When the point defect Ru_Ti in rutile TiO2 in P42/mnm, No. 136 (charge -1, spin 1/2, about D2h symmetry, nucleus: Ti with 6 O at 1.94 to 2.01 Å, 3.57 Å from the atom with the most spin, mean of 4 alike) is calculated with DD-PBE0 on HSE06 geometries (remark: not checked against measurements), the quadrupole coupling constant eQV_zz/h for titanium-47 is -19.0 MHz.